First-principles data

cubic Y$_{2}$O$_{3}$ (space group Ia-3), Hf at the Y position, Wyckoff position 24d at (0.28, 0, 0.25), chemical potential limit that minimizes the defect formation energy by r2SCAN with HSE06 band edges → formation energy with Fermi level in mid gap -1.65 eV
LiGeBO4 (space group I-4), Ge vacancy by r2SCAN with HSE06 band edges → transition level above valence band (+1/0) 2.23 eV, transition level below conduction band (+1/0) 4.55 eV, transition level above valence band (-3/-4) 4.75 eV, transition level below conduction band (-3/-4) 2.04 eV
double perovskite Sr$_{2}$SmSbO$_{6}$, O vacancy defect, site multiplicity 4, Wyckoff letter e, coordinates 0.18 0.03 0.27 by DD-RSH-CAM (remark: further charges may be stable; 4f levels left out) → transition level above valence band (+2/0) 4.03 eV, transition level below conduction band (+2/0) 3.13 eV
Sc$_{2}$S$_{3}$ (space group Fddd), Cl at the S position, Wyckoff position 16e (0.37, 0.12, 0.12), at the chemical potential limit most favorable to the defect by r2SCAN with HSE06 band edges (remark: further charges may be stable) → formation energy with Fermi level in mid gap -0.49 eV